First-principles data

1. MgZn3SeTe3 (No. 8), (010) facet, t_film = 4.3 Å: HISS electron affinity χ 2.70 eV
2. MnCo2Al (No. 225), Pb_Mn, 1 of 8 replaced: PET-OMat-S (machine-learned potential) ΔE_sub 2.60 eV